Calculated properties

With HSE06+D3(BJ), we obtain for an O vacancy with added 2 F near the interface of amorphous Al2O3 on monolayer WSe2 (1.7 Å into the amorphous Al2O3 from interface 1) (remark: one site in one model; a lower structure may be missing; not checked against measurements) a binding energy (positive if bound) relative to 2 separate atoms of interstitial F 4.1 Å into the amorphous Al2O3 (Fermi level at the VBM of monolayer WSe2) of 5.73 eV.